First-principles data

When Ni3AgCu2Al2 (Pmmm, no. 47) is calculated with HSE06 hybrid DFT, the density of states within about 0.2 eV of the Fermi energy is 0.201 states/eV per atom, the G_H is 67.52 GPa, the VRH-averaged elastic modulus E is 176.6 GPa, the Poisson's ratio (Voigt–Reuss–Hill average) is 0.308, the polycrystalline longitudinal sound velocity is 5.567 km s⁻¹ and the v_t (polycrystal) is 2.933 km s⁻¹.
We ran HSE06 hybrid DFT on LaMnAl6 (P4/mmm, no. 123) (cell parameters taken from SrMnAl6) and found that its density of states within about 0.2 eV of the Fermi energy is 0.257 states/eV per atom, its spin polarisation in the vicinity of the Fermi level is -40.81 % and its maximum local spin moment is 3.716 μB.
We ran DFT (PBEsol) on Sc2AuAl3 (P3m1, no. 156) and found that its density of states within about 0.2 eV of the Fermi energy is 0.616 states/eV per atom.
We ran r2SCAN meta-GGA on ScIrPdB2 (I-4m2) and found that its density of states within about 0.2 eV of the Fermi energy is 0.295 states/eV per atom, its G_H is 128.7 GPa, its VRH-averaged elastic modulus E is 325.1 GPa, its elastic stiffness c11 is 368.1 GPa, its elastic stiffness c12 is 201.9 GPa and its elastic stiffness c13 is 137.5 GPa.